Calculated properties

[PET-OMat-S (machine-learned potential)] EuMnSbF [Pmmn, orthorhombic], 4.5 GPa: softest optical mode frequency at q = 0 (negative if unstable) = 62.56 1/cm
[HISS+SOC] Ta3Ru4Cu [Pmmm, orthorhombic], +3% [001] uniaxial strain: electronic DOS in a window of about ±0.2 eV centered on the Fermi energy = 0.087 states/eV per atom, E_strained − E_unstrained = 13.19 meV/atom, σ (uniaxial, tension positive) = 9.491 GPa
[PBEsol] LiYS2 [I4_1/amd, tetragonal]: volume = 19.8 Å^3/atom
[r2SCAN+D3(BJ)-ATM] Ba2SrSeO6 [Fm-3m, cubic] (remark: without LO-TO splitting): highest phonon wavenumber at q = 0 (without LO–TO splitting) = 733 1/cm
[vdW-DF3-opt1] Li2CdSnBr6 [R3, rhombohedral]: E_f = -1.35 eV/atom
[r2SCAN] TlHHfF6 [P1, triclinic] (remark: doubtful): conduction-band effective mass = 0.77 m_e
[PBEsol] La2ZrNbGe2 [Immm, orthorhombic] (remark: without LO-TO splitting): highest phonon wavenumber at q = 0 (without LO–TO splitting) = 224 1/cm
[HSE06] YZrSn2 [Pm, monoclinic]: theoretical band gap Eg = 0.00 eV
[r2SCAN+D3(BJ)] HfTiSe2Te2 [Pm, monoclinic], +1% isotropic strain within the (100) plane: softest optical mode frequency at q = 0 (negative if unstable) = 74.42 1/cm
[PBEsol+DMFT] NiO [R-3m, rhombohedral], -3% [1-100] uniaxial strain: maximum long-time d-shell magnetic moment in the paramagnetic phase = 1.876 μ_B, largest unscreened (instantaneous) d-shell local moment = 1.907 μ_B
[MACE-MPA-0 (machine-learned potential)] Mg2LiTlSe4 [Cm, monoclinic]: softest optical mode frequency at q = 0 (negative if unstable) = 39.92 1/cm
[MS-PBEl] Ga4SnO8 [C2/m]: theoretical band gap Eg = 2.62 eV
[HSE06] Mg2CdZn2O5 [I-4m2, tetragonal]: elastic tensor component C13 = 115.2 GPa, elastic tensor component C33 = 153.0 GPa, elastic tensor component C44 = 62.29 GPa, Poisson's ratio νH in the Hill approximation = 0.356, longitudinal acoustic velocity (polycrystalline average) = 6.121 km s⁻¹, aggregate shear-wave velocity VS = 2.890 km s⁻¹
[PBEsol] HgSiS [Pmn21]: D_calc = 7.037 g/cm³, mean nearest-neighbour distance = 2.511 Å, a-axis length = 3.285 Å, b lattice parameter = 7.323 Å, cell length c = 5.115 Å, average S-site bond length (5 nearest neighbors) = 2.614 Å
[r2SCAN] Ag3InAl6 [P-3m1, trigonal]: volume = 17.4 Å^3/atom
[PBEsol] Rb2TiBr4Cl2 [I4/mmm, tetragonal] (remark: doubtful): conduction-band effective mass = 1.63 m_e
[r2SCAN] Mg2SnPbPAs3 [P1, triclinic]: directionally averaged hole effective mass (harmonic mean) = 0.182 m_e, frequency of the highest optical mode at Γ in the computed cell = 337.6 1/cm, ΔE_mix vs. C2 Mg2Sn2PAs3 and C2 Mg2Pb2PAs3 = -0.085 meV/atom
[r2SCAN+rVV10] Tl4ICl3 [Cm, monoclinic]: conduction-band effective mass = 0.35 m_e
[TASK] Ba4H4At3Cl [I4mm, tetragonal]: theoretical band gap Eg = 4.59 eV
[SG4] V10InGa [C2/m]: electronic DOS in a window of about ±0.4 eV centered on the Fermi energy = 0.996 states/eV per atom
[SG4] Zr4SiGe3Te2Se2 [Fmm2, orthorhombic] (remark: doubtful: it relaxed to a cell whose proportions differ from the given one's by over 8%): E_f = -1.03 eV/atom
[MS-PBEl] Ag3AlGa2O6 [C2/m, monoclinic]: theoretical band gap Eg = 0.99 eV
[PBEsol] NaGeCl3 [R3c, rhombohedral]: directionally averaged hole effective mass (harmonic mean) = 0.696 m_e, Voigt–Reuss–Hill shear modulus = 4.44 GPa, VRH-averaged elastic modulus E = 11.18 GPa, elastic tensor component C11 = 15.15 GPa, elastic tensor component C12 = 7.53 GPa
[r2SCAN] HfSH2 [R3m, rhombohedral]: volume = 11.0 Å^3/atom